Computed values

Calculations on Zn2SnSiAsP3 (P1) with MACE-MPA-0 (machine-learned potential) yield a transverse acoustic velocity v_T in polycrystalline form of 2.852 km s⁻¹ and an elastic Debye temperature θ_D of 337.9 K.
Calculations on Y₂ScInN₄ (No. 65) (-2.4% biaxial strain in the (001) plane) with PBEsol yield a min. optical phonon freq. at Γ (imag. as negative) of 92.64 cm⁻¹.
With r²SCAN, we obtain for NbAu3 (P4/mmm) a V/N of 17.5 A^3/atom.
With r²SCAN, we obtain for Ag2Pt5 (I4/mmm) a min. optical phonon freq. at Γ (imag. as negative) of 39.32 cm⁻¹.
Calculations on Mg₂Sc₂Co (No. 139) with PBEsol yield a total magnetic moment per atom of 0.12 μB/atom.
With r2SCAN+D3(BJ)-ATM, we obtain for Mg2Cd4S3Se3 (P3m1) (-1% biaxial strain in the (0001) plane) a calculated energy gap of 1.55 eV.
With MACE-MPA-0 (machine-learned potential), we obtain for HfNbSi₂C₄ (No. 156) (-2.25% biaxial strain in the (0001) plane) a strain energy E_s of 11.71 meV per atom and an avg. in-plane stress (+ = tension) of -6.574 GPa.
With r²SCAN, we obtain for ordered Ba₀.₅Ca₀.₅Te (No. 123) an ε(0) of 18.1.